## Si0.5Ge0.5(100)-2×1 with one H saturating the dangling bond of each dimer atom, etch step (*GeH)(*Si)2SiH + Cl2(g) → (*Si)2SiHCl + *GeHCl (Cl2 breaking the Si-Ge dimer bond), attack on the 2.46 Å bond of Si, initial distances to H, Si, Si and Ge of 1.49, 2.35, 2.36 and 2.46 Å respectively, 1.22 nm² slab cell
RPBE//r2SCAN+rVV10 results
remark: not checked against measurements; one random arrangement of the alloy
binding energy of the reactant to the surface (negative if bound): 0.09 eV
reaction energy E_rxn of product formation at the best site located, referenced to infinitely separated reactants: -2.57 eV

## MoP in No. 187, Sc atom occupying a Mo lattice site
PBEsol on r2SCAN geometries results
remark: not checked against measurements
heat of solution of scandium (references: bulk Sc and bulk Mo): -0.53 eV

## 4H-SiC(0001), with one OH on each top Si atom, ordered monolayer of the silanetriol C12H12O3Si (O-H* + R-Si(OH)3 → O-Si(OH)2R* + H2O, R = biphenyl-4-yl), coverage 3.49 molecules nm⁻², 2 per surface cell
rev-vdW-DF2 results
remark: not checked against measurements; on the hexagonally stacked one of this polytype's two terraces; the silanes aren't cross-linked
ΔE_rxn per molecule (vs uncoated surface + gas, negative if favourable): -0.95 eV
energy change per unit area on reaction of the gas with the uncoated surface (negative if energy is released): -3.3 eV/nm²

## a shorted capacitor of tetragonal (P42/nmc) ZrO2 (100) between Rh(110) electrodes, 8 cation planes thick, clamped to the polar phase's lattice, pseudocubic indices, fourfold axis in the plane along the polar phase's long axis, fcc Rh strained to fit the film, abrupt single-domain model
LDA on r2SCAN+rVV10 geometries results
remark: the same calculation in HSE06 missed its lab check
mean electron SBH of the two contacts: 1.46 eV
ΦBp (mean of top and bottom interfaces): 2.53 eV

## one B atom on unsupported pristine monolayer MoS2 in the 1H phase, atom at the site where it lands
r2SCAN+rVV10 results
remark: bonds of the sheet break open
distance d from the membrane midplane: 1.71 angstrom
Bader charge on B: 1.22 e
site-projected magnetic moment of B inside its PAW sphere: 0.03 μ_B
nearest-neighbor distance from guest B to sheet S: 1.83 angstrom
nearest-neighbor distance from guest B to sheet Mo: 2.12 angstrom
maximum atomic displacement in the sheet: 0.42 angstrom

## (101)-oriented alpha-cristobalite SiO2 with 4.9 Q3 Si-OH surface sites per nm², band of the bend of CH bonded to two O (the lower in wavenumber of 2 such; one mode per cell) at the reacting site after the step O-Ru(C5H5)* + HCOOH → O-Ru(O2CH)* + CpH (earlier: RuCp2 binds at O-H and loses Cp as CpH), in-plane cell area of 1.6 nm²
DFT-PBEsol results
remark: not checked against measurements; the product may have lower forms
per-cell infrared absorption intensity for light polarized normal to the surface: 11 km/mol

## attack of aqueous OH⁻, accompanied by N(CH3)4⁺, that breaks the Ge–Ge bond of the Ge cluster model Ge(OH)3-GeH3, associative reaction path, 1 M etchant as a preformed complex, 3 added explicit waters
PBE0-D3(BJ)/SMD//B3LYP-D4 results
remark: this method missed its lab check
Gibbs energy ΔG of the post-reactive complex relative to the reactants at infinite separation (25 °C): 2.5 kJ mol⁻¹

## amorphous mixed oxide of indium, gallium and zinc in the atomic proportions 2:1:1, O atom (neighbours Zn at 1.85 Å (which has 4 O), Zn at 1.97 Å (4 O), In at 2.19 Å (5 O), Zn at 2.28 Å (5 O); 2.81 Å from the defect) at an O vacancy with one H 2.2 Å away (charge -1; as H on metal; the missing O was bonded to 1 In and 2 Ga; the metals nearest to the vacant site are Ga at 1.0 Å, Ga at 1.8 Å, In at 2.7 Å, In at 3.0 Å and Zn at 3.4 Å)
HSE06 ΔSCF on r2SCAN geometries results
remark: not checked against measurements; a learned potential made the glass; metals trap two of the electrons, and in HSE06 such forms are almost never as stable as charge +1; without the cell's charged background, about 0.2 eV higher per unit of positive charge
O 1s core-level binding energy shift relative to the O average in the defect-free film: -0.26 eV

## Cu(hfac)(cod) adsorbed on Al-terminated θ-CuAl2(001) precovered with 13.7 H per nm², 1.83 nm² cell, cod: 1,5-cyclooctadiene, hfac: hexafluoroacetylacetonate
r2SCAN+rVV10//rev-vdW-DF2 results
remark: the same calculation in rev-vdW-DF2 missed its lab check on clean surfaces; the surface itself rearranges; the layer rearranges into a higher form than its reference, and a lower one may exist; an adsorbed state may be short-lived; it may split as it lands; may include a further rebuilding of the surface
adsorption energy ΔE_ads (exothermic negative): -3.49 eV

## HfSiO4 in No. 141, Si–Si defect pair (Si_{Hf}–Si_{Hf}), charge +3, C1 symmetry, local vibrational mode: the highest of 4 found about its light atoms, in a phonon gap
DFT-r2SCAN results
remark: further local modes may be missing
fraction of the mode's kinetic energy on one O atom 1.61 Å from the defect Si atom: 0.04
fraction of the mode's kinetic energy on one O atom 1.68 Å from the defect Si atom: 0.03
fraction of the mode's kinetic energy on an O atom 1.60 Å from the defect's Si (smaller fraction of 2 such atoms): 0.03
fraction of the mode's kinetic energy on a nearby Si atom (smaller contribution of 2 such atoms): 0.03

## the reaction HCl* → Cl* + H* on Ni-terminated δ-Ni2Si(100) (axes b < a < c) precovered with 5.7 Cl per nm², 1.05 nm² cell
r2SCAN+rVV10//rev-vdW-DF2 results
remark: the same calculation in rev-vdW-DF2 missed its lab check on clean surfaces' barriers; any barrier to entering the layer is left out
transition-state energy relative to the gas-phase reactant: -0.57 eV

## A-type La2O3, Co atom occupying a La lattice site, total spin moment of 5 μB in the +1 charge state and 4 μB in the 0 charge state
HISS results
remark: such values missed their lab check
PL band width W(0 K) for electron capture by the +1 state: 0.53 eV

## N vacancy plus F close to the interface between SiO2 and a polar face of GaN, 5.9 Å from the SiO2/N-face GaN(000-1) interface (interface 2), on the GaN side
DFT-HSE06 results
remark: one site in one model; a metastable level; this method missed its lab check
+2/+1 CTL relative to the GaN VBM: 2.94 eV
+1/0 CTL relative to the GaN VBM: 2.45 eV

## amorphous mixed oxide of indium, gallium and zinc in the atomic proportions 5:1:6, O atom (bonded to 1 In, 1 Ga and 2 Zn; to 1 In and 3 Zn without the defect; 3.46 Å from the defect) at an O vacancy holding one H (charge -1; as H on metal; the missing O was bonded to 4 Zn; nearest metals Zn at 1.8 Å, Zn at 1.9 Å, Zn at 2.1 Å, Zn at 2.1 Å and Ga at 3.5 Å)
LAK on r2SCAN geometries results
remark: such values missed their lab check; a learned potential made the glass; it may ionize in a larger cell; metals trap two of the electrons, and in HSE06 such forms are almost never as stable as charge +1; the sign means little, as η is near 1
nuclear quadrupole coupling constant C_Q of ¹⁷O: 2.13 MHz

## CuAu-I ordered InGaAs2 in P-4m2, Sn on In's site next to a vacancy of In, an ordered alloy, in its lowest form at each charge
DD-r2SCAN results
remark: not checked against measurements
lowest eigenvalue of the elastic dipole tensor in charge state -2, with the Fermi level at the VBM (positive for lattice expansion): -12.6 eV
intermediate principal component of the defect elastic dipole in charge state -2, Fermi energy at the valence-band maximum, positive for a defect that expands the host: -12.4 eV
elastic dipole tensor, max. principal value (q = -2, EF at VBM, > 0 for expansion): -5.9 eV

## loss of CH3 from adsorbed Si(CH3)2(N(C(CH3)(NCH3))(CH3)), giving adsorbed Si(CH3)(N(C(CH3)(NCH3))(CH3)) and adsorbed CH3 on Co(0001)
RPBE//rev-vdW-DF2 results
Ea from the adsorbed reactant: 0.89 eV